Simulation summary

compound & system & theory & remark & segregation energy from its most stable site in bulk CoSi2 (negative if bound) [eV] \\
\hline
asymmetric Σ17 (1 -5 5)/(-7 -1 1) boundary between fluorite CoSi$_{2}$ grains misoriented by 61.9° with oxygen in interstitial boundary sites & site ranked 11 of 77 by stability with a machine-learned interatomic potential (1 = most stable), 0.99 solute atoms/nm² & DFT-PBEsol & not checked against measurements; may depend on the cell's size & -0.35 \\